Q: What does r2SCAN+rVV10 give for IrZn2Sb (Pmn21, No. 31)?
A: The formation energy is -0.26 eV/atom.

As measured, HBO2 (phase not stated) has a formation enthalpy of -191.87 kcal/mol (298 K).
Task: estimate the r2SCAN+rVV10 result for metaboric acid (HBO2) (Iba2, No. 45).
Answer: formation energy -2.00 eV/atom

Task: estimate the DFT-r2SCAN result for W4Ge3 (P21/m, No. 11).
Answer: formation energy 0.12 eV/atom

Task: estimate the DFT-r2SCAN result for BaZnW2Te6 (C2/m).
Answer: formation energy -0.54 eV/atom

Q: What does r2SCAN+U give for ZnNiFe4O8 (F-43m, No. 216)?
A: The formation energy is -1.59 eV/atom.

Task: estimate the DFT-r2SCAN result for Ta3V (Pmm2, No. 25).
Answer: formation energy -0.02 eV/atom

Task: estimate the DFT-r2SCAN result for LiCu5Al6Te12 (C2, No. 5).
Answer: formation energy -0.46 eV/atom

Q: What does DFT-r2SCAN give for ordered In0.25Al0.75N (Cm, No. 8)?
A: The formation energy is -1.16 eV/atom.

Q: What does r2SCAN+rVV10 give for RuInAs2 (P3m1)?
A: The formation energy is -0.02 eV/atom.

Task: estimate the r2SCAN+rVV10 result for MnC6O2N10H8 (Aea2, No. 41).
Answer: formation energy -0.21 eV/atom

Q: What does DFT-r2SCAN give for LaPtSb (F-43m, No. 216)?
A: The formation energy is -1.30 eV/atom.

Q: What does DFT-r2SCAN give for Cd2Sc2O5 (Cmcm, No. 63)?
A: The formation energy is -2.64 eV/atom.